Computed values

When MgMnNi₄Au₂N₂ in I4/mmm, no. 139 (-3% biaxial strain in the (100) plane) is calculated with PBEsol (remark: not the ground state), the average DOS within approximately ±0.2 eV of the Fermi level is 0.472 states/eV per atom, the electron spin polarization in an energy window around EF is 2.28 %, the largest local spin magnetic moment μ_spin is 2.665 μ_B, the ΔE vs. the undeformed cell is 20.45 meV per atom and the direction-averaged in-plane stress σip (positive for tension) is -10.10 GPa.

We ran r2SCAN on Fe2Zn2Ge in P-3m1 and found that its atomic volume is 14.7 Å³/atom.

We ran r2SCAN+rVV10 on K₂FeGeTe₄ in I4̄2m, no. 121 (-0.5% uniaxial strain along [001]) and found that its net magnetization is 0.50 Bohr magnetons per atom.

When the Cu-Ag-In compound CuAg₃In₂ in P2/m, no. 10 is calculated with LDA, the average DOS within approximately ±0.2 eV of the Fermi level is 0.287 states/eV per atom.

We ran HSE06 on NbV₃O₁₀ (niobium vanadium oxide) in P1, no. 1 and found that its heat of formation is -2.42 eV atom⁻¹.

When AlB₂P₂As in I4̄m2, no. 119 is calculated with evGW0@r2SCAN, the theoretical bandgap is 1.49 eV.

When Hf2SnTiO8 in Cmm2 is calculated with SevenNet-0 (machine-learned potential), the atomic volume is 12.2 Å³/atom.

We ran r2SCAN+D4 on ordered SrCd₂Al₀.₅In₀.₅Si in C2, no. 5 (at 1.5 GPa) and found that its atomic volume is 23.0 Å³/atom.